Calculated properties

Crystal & System & Functional & Remark & O 1s binding energy shift in the initial-state approximation, relative to the O mean in the pristine film [eV] & Initial-state O 1s core-level binding energy shift relative to the same atom in the defect-free structure [eV] \\
\hline
a-InGaZnO$_{4}$ obtained at a quenching rate of 3 K ps⁻¹ & O atom (bonded to 3 Ga and 1 Zn; 2.73 Å from the defect) at interstitial H (charge -1; as H on metal; nearest metals Zn at 1.6 Å, Zn at 1.9 Å, In at 2.5 Å, Zn at 2.7 Å and In at 2.8 Å) & r2SCAN & not checked against measurements; a learned potential made the glass; usually not the lowest form at this charge; includes a lasting rearrangement of the glass; without the cell's charged background, about 0.2 eV higher per unit of positive charge; with the core hole its sign may differ & 0.46 & -0.10 \\